First-principles data

Experiment gives CdIn2S4 (Fd-3m) a smallest direct gap of 2.62 eV (300 K, absorption). Experiment gives CdIn2S4 (cadmoindite, Fd-3m) a density of 4.85 g/cm³. CdIn2S4 (space group P-3m1) was studied in HSE06+D3, where its theoretical least direct gap equals 0.63 eV, its density equals 4.71 g/cm³ and its energy above competing phases equals 162 meV/atom.
NiBa2O4 (space group I4/mmm) was studied in r²SCAN, where its volume equals 15 Å³ per atom.
Within r²SCAN, MoHfO4 (space group Cmmm) is found to have a density of 7.78 g/cm³, an energy above competing phases of 128 meV/atom and a cohesive energy of 6.72 eV/atom.
Within r²SCAN, a (001)-oriented Mo4Nd2O15 surface (space group P-1) is found to have a surface energy of 0.5 J/m².
PrTlTe2 (space group R-3m) was studied in HSE, where its lattice thermal conductivity along a at 300 K by the Boltzmann equation in HSE06 equals 0.93 W/(m K), its lattice thermal conductivity along b at 300 K by the Boltzmann equation in HSE06 equals 0.93 W/(m K), its lattice thermal conductivity along c at 300 K by the Boltzmann equation in HSE06 equals 0.64 W/(m K), its free path beyond which half of the heat is carried at 300 K by the Boltzmann equation in HSE06 equals 11.3 nm, its mean lattice thermal conductivity with one isotope of each element at 300 K by the Boltzmann equation in HSE06 equals 0.83 W/(m K) and its share of the heat-carrying phonons' scattering that is by four-phonon collisions at 300 K by the Boltzmann equation in HSE06 equals 20.9 %.
Tm2CoIn8 (space group P4/mmm) was studied in r²SCAN, where its bulk modulus equals 68 GPa.
Al4SiC4 (space group Pnma) was studied in r²SCAN, where its lattice thermal conductivity in its best direction at 300 K by the Boltzmann equation in r2SCAN equals 20.40 W/(m K).
Ag2Ca4O7 (space group P21/c) was studied in AMSET without the carriers' screening of phonons (r2SCAN's bands fitted to HSE06's, with spin-orbit coupling), where its share of polar phonons in the pure crystal's scattering of holes at 600 K equals 94 %, its ratio of the best axis's peak power factor with holes at 600 K by AMSET to the worst axis's at that doping equals 13.3, its peak power factor with holes at 600 K by AMSET along the best axis equals 8.7 μW/(cm K²), its conductivity with 10¹⁹ holes per cm³ at 600 K by AMSET equals 8 S/cm and its mobility with 10¹⁹ holes per cm³ at 600 K by AMSET equals 5 cm²/(V s).
Within r2SCAN, harmonic, pyrochlore Ta2Ca2O7 is found to have a lowest optical phonon at Γ (negative if imaginary) by r2SCAN of 53 cm⁻¹, a highest phonon at Γ without the LO shift by r2SCAN of 911 cm⁻¹, a lowest phonon among the waves that double the cell (negative if imaginary) by r2SCAN of 51 cm⁻¹, a most imaginary phonon (negative, or 0 if there is none) by r2SCAN of 0 cm⁻¹, a top of the phonon spectrum by r2SCAN of 918 cm⁻¹ and a mean phonon frequency by r2SCAN of 340 cm⁻¹.
CuHg2GaSe4 (space group I-4) was studied in r2SCAN+rVV10, where its bulk modulus equals 62 GPa.
a (120)-oriented Nb5Sb4 surface (space group I4/m) was studied in GGA-PBEsol, where its surface energy equals 1.1 J/m².
Within r2SCANh, of the electrons alone, at long wavelengths, ordered CaGeAs1.5P0.5 (space group C2) is found to have a birefringence of 0.111 and a refractive index of 3.044.